Calculated properties

HSE06 hybrid DFT predicts that Pt at the Al position (PtAl) in monoclinic ScAl₇N₈ [Cm] (chemically ordered alloy, 2a site, 4 N neighbors, mean bond length 1.91 Å) has a Pt–N nearest-neighbour bond length for charge +2 of 1.94 Å, a displacement of Pt from the lattice site in charge state +2 of 0.36 Å, a Pt–N nearest-neighbour bond length for charge +1 of 2.02 Å, a displacement of Pt from the lattice site in charge state +1 of 0.39 Å, a Pt–N nearest-neighbour bond length for charge 0 of 2.09 Å and a displacement of Pt from the lattice site in charge state 0 of 0.36 Å. HSE06 hybrid DFT gives a Pt interstitial defect (Ptᵢ) in monoclinic GaAl₇N₈ [Cm] (ordered phase of the alloy) a Pt–N nearest-neighbour bond length for charge -2 of 2.00 Å.